Computed values

According to PBEsol, Cu substituting for Fe in FeIr4 in C2/m (1 in 6) has a density of states N(E) averaged over approximately EF ± 0.4 eV of 0.950 states/eV per atom, a spin polarization near EF of 0.79 %, a net spin magnetic moment per cell of 2.482 μB and a largest local spin magnetic moment μ_spin of 2.413 μB.
According to BEEF-vdW, a neutral F interstitial in W3SnS7Se in P3m1 (36-atom cell) has a density of states N(E) averaged over approximately EF ± 0.4 eV of 0.128 states/eV per atom.
According to r²SCAN, a W atom occupying a Hf lattice site in hexagonal Ca2 Hf1 Ir3 in P63/mmc (x_W = 16.7%) has a density of states N(E) averaged over approximately EF ± 0.4 eV of 0.608 states/eV per atom.
At the PBEsol level, trigonal Co2 Rh2 Ru1 in P3m1 shows a density of states N(E) averaged over approximately EF ± 0.4 eV of 1.242 states/eV per atom, a spin polarization near EF of -6.46 % and a largest local spin magnetic moment μ_spin of 1.738 μB.
At the PBEsol level, a W atom occupying a Hf lattice site in hexagonal Co2 Ga1 Hf1 in P63/mmc (x_W = 25%) shows a density of states N(E) averaged over approximately EF ± 0.4 eV of 1.060 states/eV per atom.
According to PBEsol, a neutral Cr vacancy in rhombohedral Cr1 Fe3 Nb2 in R-3m (24-atom simulation cell) has a density of states N(E) averaged over approximately EF ± 0.4 eV of 1.301 states/eV per atom, a spin polarization near EF of -9.02 % and a largest local spin magnetic moment μ_spin of 1.020 μB.
At the optB88-vdW level, a neutral Cu vacancy in rhombohedral Al4 Cu1 Ir2 in R-3m (49-atom simulation cell) shows a density of states N(E) averaged over approximately EF ± 0.4 eV of 0.294 states/eV per atom.
According to WC, neutral Ni on the Si site in orthorhombic TiNiSi in Pnma (24-atom simulation cell) has a density of states N(E) averaged over approximately EF ± 0.4 eV of 0.704 states/eV per atom.
At the LDA level, orthorhombic Cu4 Hg1 Se4 Sn2 Te4 Zn1 in Amm2 shows a density of states N(E) averaged over approximately EF ± 0.4 eV of 0.219 states/eV per atom.
At the r²SCAN level, a W atom occupying a Hf lattice site (next to 6 C) in trigonal C1 Hf1 N1 Zr1 in P3m1 (1 out of 8) shows a density of states N(E) averaged over approximately EF ± 0.4 eV of 0.270 states/eV per atom.
According to N12, a neutral native Mn interstitial in hexagonal manganese in P63/mmc (36-atom simulation cell) has a density of states N(E) averaged over approximately EF ± 0.4 eV of 1.351 states/eV per atom.
At the LDA level, a P atom occupying an O lattice site (6-fold site) in tetragonal Ca6 O8 Ta1 in I4/mmm (1 out of 16) shows a density of states N(E) averaged over approximately EF ± 0.4 eV of 0.236 states/eV per atom.
According to mBEEF, monoclinic Co1 Mn1 Ti4 in P2/m has a density of states N(E) averaged over approximately EF ± 0.4 eV of 1.089 states/eV per atom.
At the r²SCAN level, a neutral Mo vacancy (next to 7 Ge and 2 Si) in TaMo3Si2Ge6 in Pm (24-atom cell) shows a density of states N(E) averaged over approximately EF ± 0.4 eV of 0.301 states/eV per atom.
At the HSE06 level, a neutral Ga vacancy (site 2 of 3) in tetragonal Ca2 Ga4 Ni1 Rh3 in P-4m2 (30-atom simulation cell) shows a density of states N(E) averaged over approximately EF ± 0.4 eV of 0.298 states/eV per atom.
According to PBEsol, tetragonal Co1 Fe6 Ge1 in P4/mmm has a density of states N(E) averaged over approximately EF ± 0.4 eV of 0.862 states/eV per atom, a spin polarization near EF of -18.81 % and a largest local spin magnetic moment μ_spin of 2.409 μB.
According to vdW-DF2, triclinic Nb1 S4 Se4 Sn2 Ta1 in P-1 has a density of states N(E) averaged over approximately EF ± 0.4 eV of 0.366 states/eV per atom.
At the r2SCAN+rVV10 level, a neutral Si vacancy in tetragonal Co1 Pd1 Si1 in P4/nmm (24-atom simulation cell) shows a density of states N(E) averaged over approximately EF ± 0.4 eV of 0.622 states/eV per atom, a spin polarization near EF of -45.10 %, a net spin magnetic moment per cell of 7.774 μB and a largest local spin magnetic moment μ_spin of 1.614 μB.
According to PBEsol+SOC, Cu substituting for Au (next to 11 Au and 1 Ir) in IrAu8 in I4/mmm (12.5% Cu) has a density of states N(E) averaged over approximately EF ± 0.4 eV of 0.569 states/eV per atom.
At the rev-vdW-DF2 level, Au substituting for Ag in SrAgO2 in P4/mmm (1 in 8) shows a density of states N(E) averaged over approximately EF ± 0.4 eV of 0.153 states/eV per atom.
According to r2SCAN+rVV10, a neutral Pd vacancy in tetragonal Al1 In1 Ni2 Pd2 Ti2 in P-4m2 (32-atom simulation cell) has a density of states N(E) averaged over approximately EF ± 0.4 eV of 0.732 states/eV per atom.
According to HSE06, a Ge atom occupying an Al lattice site (next to 6 Al, 4 Cu and 4 Rh) in tetragonal Al3 Cu2 Rh1 in P4/mmm (1 out of 12) has a density of states N(E) averaged over approximately EF ± 0.4 eV of 0.281 states/eV per atom.
At the r2SCAN+SOC level, a Sn atom occupying a Mn lattice site in AlB2-type manganese diboride (1 out of 8) shows a density of states N(E) averaged over approximately EF ± 0.4 eV of 0.241 states/eV per atom, a net spin magnetic moment per cell of 2.166 μB, a largest local spin magnetic moment μ_spin of 3.620 μB and a maximum absolute m_orb over all atomic sites of 0.006 μB.
At the optB88-vdW level, a La atom occupying an Y lattice site in monoclinic B1 Pt1 Rh2 Y1 in P2/m (1 out of 6) shows a density of states N(E) averaged over approximately EF ± 0.4 eV of 0.168 states/eV per atom.
According to PBEsol, a neutral P vacancy (4-fold site) in Y2MnNi4P3 in P-4m2 (40-atom cell) has a density of states N(E) averaged over approximately EF ± 0.4 eV of 0.684 states/eV per atom, a spin polarization near EF of 0.23 %, a net spin magnetic moment per cell of 12.98 μB and a largest local spin magnetic moment μ_spin of 2.912 μB.
At the r²SCAN level, monoclinic C3 Ge8 Si5 in Cm shows a density of states N(E) averaged over approximately EF ± 0.4 eV of 0.095 states/eV per atom.
At the rVV10 level, a neutral Se vacancy (site 3 of 5) in monoclinic S1 Se5 Sn2 Ta1 in Cm (27-atom simulation cell) shows a density of states N(E) averaged over approximately EF ± 0.4 eV of 0.332 states/eV per atom.
At the HSE06 level, Gd substituting for Sr in infinite-layer SrCuO2 in P4/mmm (1 in 8) shows a density of states N(E) averaged over approximately EF ± 0.4 eV of 0.078 states/eV per atom, a spin polarization near EF of -95.83 %, a net spin magnetic moment per cell of 14 μB and a largest local spin magnetic moment μ_spin of 6.954 μB.
At the TM level, neutral Y on the Ir site (next to 3 Y and 6 Zn) in trigonal Ir1 Y1 Zn1 in P31m (27-atom simulation cell) shows a density of states N(E) averaged over approximately EF ± 0.4 eV of 0.604 states/eV per atom.
According to PBEsol, Cr substituting for Rh in CsCl-type RhIn in Pm-3m (1 in 16) has a density of states N(E) averaged over approximately EF ± 0.4 eV of 0.505 states/eV per atom, a spin polarization near EF of 1.11 %, a net spin magnetic moment per cell of 2.561 μB and a largest local spin magnetic moment μ_spin of 3.209 μB.
According to r2SCAN+D3(BJ)-ATM, a neutral Zn-on-Sc antisite in CaSc2Zn9 in C2/m (36-atom cell) has a density of states N(E) averaged over approximately EF ± 0.4 eV of 0.443 states/eV per atom.
According to LDA, a neutral native Ga interstitial in orthorhombic Ca3 Ga2 Ge2 in Immm (35-atom simulation cell) has a density of states N(E) averaged over approximately EF ± 0.4 eV of 0.313 states/eV per atom.